Calculated properties

- Al6ZrSc2 (P6/mmm): PBEsol cell volume per atom 17.8 Å³/atom
- Hg2Cd4Se2TeS3 (C2): r2SCAN formation energy -0.56 eV atom⁻¹
- Zn2Mg2Sr (I4/mmm): PBEsol D(E) averaged from about 0.2 eV below to about 0.2 eV above EF 0.600 states/eV per atom, intraband plasma frequency ωp (isotropic average) 6.364 eV, in-plane Drude plasma frequency 6.346 eV, Drude ħω_p (c-axis component) 6.402 eV, orientation-averaged ρλ product 9.952 10⁻¹⁶ Ω m², resistivity–mean free path product in the basal plane 9.650 10⁻¹⁶ Ω m²
- AgBaO2 (P4/mmm): r²SCANh cell volume per atom 16.6 Å³/atom
- Zr2AuAg (Cmmm), on the lattice of Zr2AuZn: PBEsol (remark: without LO-TO splitting) highest-frequency Γ mode without LO–TO splitting 230 1/cm
- Zr2CO (R-3m), at 4 GPa: HSE06 D(E) averaged from about 0.2 eV below to about 0.2 eV above EF 0.232 states/eV per atom, ⟨vF⟩ 7.679 10⁵ m/s
- TaHf3N (Pm-3m): vdW-DF lowest zone-center optical phonon frequency (negative if imaginary) 106.8 1/cm
- TlCdFBr2 (P21/m): rVV10 cell parameter a 7.927 angstrom, unit cell dimension b 4.138 angstrom, lattice parameter c 8.637 angstrom, density 6.045 g/cm³, nearest-neighbor distance averaged over all atoms 2.541 angstrom, interaxial angle β in the conventional cell 106.0 °
- Al7AuCa2 (P4mm): r2SCAN 300 K lattice-scattering resistivity in the basal plane 10.49 μΩ cm, ρc (phonon-limited, 300 K) 109.7 μΩ cm, electron-phonon mass enhancement parameter λ 0.245, electron mean free path at 300 K 16.28 nm
- BaBi5 (C2/m): HSE06 D(E) averaged from about 0.4 eV below to about 0.4 eV above EF 0.447 states/eV per atom
- Zn5SSe2Te2 (R3m): TASK electron band mass 0.20 m_0
- Sn8CdZn3 (Pm-3m): HSE06 (remark: doubtful: differences from other cells or methods may come from unequal k-meshes, smearings or other settings; without LO-TO splitting) highest-frequency Γ mode without LO–TO splitting 144 1/cm
- GaLiSi2O6 (C222): HSE06 theoretical band gap Eg 6.37 eV
- Ga2PdY (R-3m): r2SCAN 300 K lattice-scattering resistivity in the basal plane 22.53 μΩ cm, ρc (phonon-limited, 300 K) 62.50 μΩ cm, electron-phonon mass enhancement parameter λ 0.521, electron mean free path at 300 K 5.798 nm
- GaAg3Ca2 (Cm): PBEsol cell volume per atom 21.8 Å³/atom
- Cu4Zn2Si2Se5S3 (P1): AM05 theoretical band gap Eg 0.86 eV
- Rb2AsBr5 (I4mm): SCAN+rVV10 formation energy -1.43 eV atom⁻¹
- Zn4Pt3Pd (P4/mmm): PBEsol elastic constant C33 221.0 GPa, elastic constant C44 92.35 GPa, Hill-averaged Poisson ratio 0.343, longitudinal acoustic velocity (polycrystalline average) 4.469 km s⁻¹, speed of sound (shear waves, polycrystal) 2.184 km s⁻¹, Debye temperature ΘD from the average sound velocity 303.8 K
- Al3GaSb4 (P-4m2): PBEsol orientationally averaged effective hole mass (harmonic average) 0.136 m_0, G_VRH 29.42 GPa, Hill-averaged Young's modulus 74.58 GPa, elastic constant C11 98.27 GPa, elastic constant C12 22.52 GPa
- YInSc2N4 (Cm): PET-OMat-S (machine-learned potential) (remark: without LO-TO splitting) highest-frequency Γ mode without LO–TO splitting 579 1/cm
- LaIrSb (P63/mmc): optB88-vdW D(E) averaged from about 0.2 eV below to about 0.2 eV above EF 1.003 states/eV per atom
- Zn2CoZr3 (P4/mmm): LDA (remark: not the ground state; doubtful) D(E) averaged from about 0.2 eV below to about 0.2 eV above EF 0.654 states/eV per atom
- β-MoB (Cmcm), -1.6% biaxial strain in the (001) plane: HSE06 (remark: without LO-TO splitting) highest-frequency Γ mode without LO–TO splitting 677 1/cm
- InCaO2I (C2/m): r2SCAN orientationally averaged effective hole mass (harmonic average) 0.962 m_0
- Rb2SeO2F4 (I4/m), on the lattice of Rb2TeO2F4: r2SCAN lowest zone-center optical phonon frequency (negative if imaginary) 38.10 1/cm, average high-frequency dielectric constant 2.051, long-wavelength refractive index n∞ averaged over polarisation directions 1.432, optical anisotropy Δn (ne − no) 0.030
- Hg2Au2Ba3As4 (P-3m1): HSE06 lowest zone-center optical phonon frequency (negative if imaginary) 23.48 1/cm
- Al2Co3V (P4/mmm), on the lattice of ZrCo3Al2: PBEsol D(E) averaged from about 0.2 eV below to about 0.2 eV above EF 0.831 states/eV per atom, DOS spin polarization near EF 43.84 %, largest single-site spin moment (m_max) 0.755 μ_B
- zincblende CdTe (F-43m), at 3 GPa: PBEsol G_VRH 12.68 GPa, Hill-averaged Young's modulus 35.35 GPa, elastic constant C11 65.20 GPa, elastic constant C12 50.66 GPa, elastic constant C44 18.40 GPa [experiment: CdTe (F-43m) at ambient pressure: shear modulus = 14.2 GPa, C11 = 53.3 GPa (single crystal, 293 K, ultrasonic); CdTe (zincblende, F-43m) at ambient pressure: Young's modulus = 37 GPa, C12 = 38.4 GPa, C44 = 19.94 GPa (298 K)]
- AlGa2Fe3 (P4/mmm): PBEsol+SOC magnetic moment per atom 0.34 μB/atom
- MgZnRh2 (P4/mmm): MACE-MPA-0 (machine-learned potential) lowest zone-center optical phonon frequency (negative if imaginary) 121.0 1/cm
- ZnBeSe2 (I-42d), +4.5% shear strain between [110] and [001]: r2SCAN theoretical direct band gap 2.968 eV
- Zn5S2SeTe2 (Cm), -2% biaxial strain in the (001) plane: HSE06 (remark: without LO-TO splitting) highest-frequency Γ mode without LO–TO splitting 309 1/cm